Formula, Space group, System, Functional, Remark, Result
Bi2Se2ICl, P3m1, -, r²SCAN+D3(BJ), -, theoretical direct band gap 1.213 eV
C14H8N2, P2_1, pressurized to 1.5 GPa, SCC-DFTB+LJ (tight binding), doubtful: this method may have relaxed the cell to another structure than the given one, theoretical direct band gap 3.095 eV
C2H4O2SSe, Pc, -, HISS, -, theoretical direct band gap 5.198 eV; direction-averaged hole mass m_h (harmonic mean) 1.682 m0
C8H12P4, P-1, pressurized to 1.5 GPa, B1WC, -, theoretical direct band gap 2.949 eV